{"compound": "FrCuAs", "space_group": "C2/m", "system": "(010) surface, 6.2 Å film", "method": "r²SCAN+D3(BJ)-ATM+SOC", "remark": "doubtful: it includes the strain energy of another functional's geometry", "surface energy [J/m²]": 0.54}
{"compound": "Sc3AuGa2", "space_group": "P4/mmm", "system": "(110) surface, 4.8 Å film", "method": "PET-OMat-S (machine-learned potential)", "surface energy [J/m²]": 1.12}
{"compound": "Fe-Ni compound Fe3Ni4", "space_group": "Immm, #71", "system": "(110) slab, film thickness 10.1 Å", "method": "r2SCAN", "surface energy [J/m²]": 2.22}
{"compound": "Hf4BiAsP2", "space_group": "P-6m2, #187", "system": "(11-20) slab, film thickness 9.3 Å", "method": "PBEsol", "surface energy [J/m²]": 1.80}
{"compound": "Na2BaSiSe4", "space_group": "I-42m, #121", "system": "(100) slab, film thickness 3.7 Å", "method": "AM05", "remark": "doubtful: it includes the strain energy of another functional's geometry", "surface energy [J/m²]": 0.36}
{"compound": "Mn-Co compound Mn3Co", "space_group": "P63/mmc, #194", "system": "(0001) slab, film thickness 7.8 Å", "method": "MEAM (force field)", "surface energy [J/m²]": 1.47}
{"compound": "GaAl2P2Sb", "space_group": "Cm, #8", "system": "(010) slab, film thickness 4.0 Å", "method": "PBEsol", "surface energy [J/m²]": 0.62}
{"compound": "Rb2NiH4", "space_group": "I4/mmm", "system": "(100) surface, 5.9 Å film", "method": "r2SCAN", "surface energy [J/m²]": 0.23}